Computed values

[r²SCAN+rVV10] Ag₂CdGeSe₂Te₂ (space group #5): net magnetic moment μ = 0.00 Bohr magnetons per atom
[DFT (r2SCAN)] Mg₂HgSe₃ (magnesium mercury selenide) (space group #36): net magnetic moment μ = 0.00 Bohr magnetons per atom
[DFT (r2SCAN)] TaGeH (space group P-6m2): net magnetic moment μ = 0.00 Bohr magnetons per atom
[DFT (r2SCAN)] SnV₆O₁₂ (tin vanadium oxide) (space group #148) (remark: the magnetic order is undecided): net magnetic moment μ = 0.53 Bohr magnetons per atom
[r²SCAN+rVV10] BaAu3Sn4 (space group P4/mmm): net magnetic moment μ = 0.00 Bohr magnetons per atom
[DFT (r2SCAN)] cubic GeTe (space group Fm-3m): net magnetic moment μ = 0.00 Bohr magnetons per atom
[r²SCAN+U] Na4Cu3GaO8 (space group C2/m): net magnetic moment μ = 0.00 Bohr magnetons per atom
[DFT (r2SCAN)] Ti-Mn compound Ti₂Mn (space group #227): net magnetic moment μ = 0.16 Bohr magnetons per atom